Calculated properties

Crystal, Symmetry, Case, Functional, Remark, EA [eV], experiment
trigonal SrCaCu2As2, #164, "(0001) surface plane, outermost layer half a plane of Ca, subsurface CuAs, from the bulk band edges", DFT (r2SCAN), "The ionisation energy lies outside the usual range, so it may be wrong", 1.27, -
SrCu2SiS4, I-42m, "(001) surface, ending in half a plane of Cu over 2 S, from the bulk band edges", DFT (r2SCAN), -, 3.34, -
orthorhombic La3InO6, #36, "(010) surface plane, outermost layer 2 O, subsurface O and In, from the bulk band edges", hybrid DFT (HSE06), -, 2.62, -
orthorhombic CaFeOSe, #36, "(130) surface plane, outermost layer O, subsurface Fe, from the bulk band edges", hybrid DFT (HSE06), -, 2.21, -
orthorhombic zinc gallate, #74, "(001) surface plane, outermost layer half a plane of Ga2O4, subsurface Ga, from the bulk band edges", hybrid DFT (HSE06), -, 6.13, -
hexagonal Na3P, P63/mmc, "(10-10) surface, ending in half a plane of Na over Na2P, from the bulk band edges", hybrid DFT (HSE06), -, 1.83, -
tetragonal BaAl4Sb2O12, #87, "(100) surface plane, outermost layer 3 O, subsurface Al4Sb2O6, from the bulk band edges", DFT (r2SCAN), -, 3.62, -
olivine-type Ca2SnS4, -, "(010) surface plane, outermost layer half a plane of Ca, subsurface S, from the bulk band edges", r2SCAN+rVV10, -, 3.17, -
tetragonal Cu3In3SiSe8, #81, "(102) surface plane, outermost layer Se, subsurface Cu and In2Se3, from the bulk band edges", r2SCAN+rVV10, -, 4.79, -
tetragonal Ba4SrSn5O15, #123, "(102) surface plane, outermost layer SnO2, subsurface BaO, SnO2, BaO, SnO2, BaO, SnO2 and BaO, from the bulk band edges", hybrid DFT (HSE06), -, 3.52, -
NiP2O6, C2/c, "(11-1) surface, ending in O over Ni (out of NiO), O, PO, O, O, O, PO, P (out of PO) and O, from the bulk band edges", hybrid DFT (HSE06), -, 3.91, -
orthorhombic germanium telluride, #62, "(001) surface plane, outermost layer Ge, subsurface 2 Te, from the bulk band edges", hybrid DFT (HSE06), -, 3.90, "GeTe (R3m): electron affinity = 4.2 eV (2e+20 carriers per cm³, from Al-Al2O3-GeTe junction, tunnelling)"
triclinic In2O(PO4), #2, "(10-2) surface plane, outermost layer O, subsurface O and O, from the bulk band edges", hybrid DFT (HSE06), -, 3.70, -
monoclinic C5H9Cl5MoNO2, #4, "(100) surface plane, outermost layer H, subsurface H, half a plane of H, 2 C, half a plane of H, OH and Cl, from the bulk band edges", r2SCAN+rVV10, -, 3.68, -
anti-Ruddlesden–Popper Ca4As2O, #139, "(101) surface plane, outermost layer CaO, subsurface Ca, from the bulk band edges", DFT (r2SCAN), -, 0.96, -
orthorhombic Mg2GeS4, #62, "(100) surface plane, outermost layer Mg, subsurface 2 S, from the bulk band edges", DFT (r2SCAN), -, 4.43, -
orthorhombic SrNb6O16, #38, "(010) surface plane, outermost layer Nb2O2, subsurface O, from the bulk band edges", DFT (r2SCAN), -, 4.20, -
CuZn(OH)3Cl, P21/m, "(10-1) surface, ending in Zn over Cl, from the bulk band edges", r2SCAN+rVV10, -, 4.66, -
NaPTeO5, P-1, "(10-1) surface, ending in Na over O, from the bulk band edges", hybrid DFT (HSE06), -, 1.32, -
hexagonal delafossite silver ferrite, -, "(11-20) surface plane, outermost layer half a plane of AgFeO2, subsurface AgFeO2, from the bulk band edges", hybrid DFT (HSE06), -, 3.33, -
orthorhombic Ba(NO3)Cl, #62, "(100) surface plane, outermost layer Ba, subsurface O, from the bulk band edges", hybrid DFT (HSE06), -, 3.52, -
orthorhombic BaYAuTeSe2, #63, "(010) surface plane, outermost layer Ba, subsurface 2 Se, from the bulk band edges", r2SCAN+rVV10, -, 1.39, -
monoclinic LiCaGaN2, #14, "(010) surface plane, outermost layer CaGaN, subsurface LiN, from the bulk band edges", hybrid DFT (HSE06), -, 0.81, -
rhombohedral K2LiAlF6, R-3m, "(0001) surface, ending in half a plane of Li over KF3, from the bulk band edges", hybrid DFT (HSE06), -, -2.19, -
dolomite-type CaSn(BO3)2, -, "(01-12) surface plane, outermost layer half a plane of O, subsurface B, O, half a plane of O and CaSn, from the bulk band edges", DFT (r2SCAN), -, 3.32, -
monoclinic Sr6Mg7H26, #12, "(001) surface plane, outermost layer 2 H, subsurface 2 Mg, from the bulk band edges", DFT (r2SCAN), -, 1.96, -
tetragonal BeZnSn2As4, #82, "(001) surface plane, outermost layer half a plane of As, subsurface BeSn, from the bulk band edges", hybrid DFT (HSE06), -, 4.17, -
HfW2O8, P213, "(100) surface, ending in 2 O over O and W, from the bulk band edges", hybrid DFT (HSE06), -, 4.72, -
monoclinic bismuth scandate, #12, "(001) surface plane, outermost layer O, subsurface Bi, from the bulk band edges", DFT (r2SCAN), -, 2.71, -
orthorhombic CaReO4Cl·2H2O, #63, "(110) surface plane, outermost layer O, subsurface Cl, from the bulk band edges", DFT (r2SCAN), -, 4.17, -
huntite-type neodymium ferroborate, -, "(11-23) surface plane, outermost layer 2 O, subsurface B, half a plane of Fe, O, half a plane of O, Fe, half a plane of B, O, half a plane of O and O, from the bulk band edges", hybrid DFT (HSE06), 4f levels left out, 4.13, -
monoclinic Ag2Cr2GeS6, #12, "(010) surface plane, outermost layer half a plane of GeS2, subsurface AgCr, from the bulk band edges", DFT (r2SCAN), -, 4.90, -